Computed values

PBEsol gives the (010) surface of Mo₂GeSi₃ in Amm2, No. 38 (9.1 Å slab) a mean distance to the nearest neighbour of 2.540 Å, a distance between the film's outermost nuclei of 7.163 Å and a shortest distance between two atoms of 2.495 Å. PBE gives the (112̄0) surface of CuPt-ordered InAlP₂ (16.2 Å slab) a mean distance to the nearest neighbour of 2.415 Å, a distance between the film's outermost nuclei of 14.96 Å and a shortest distance between two atoms of 2.347 Å.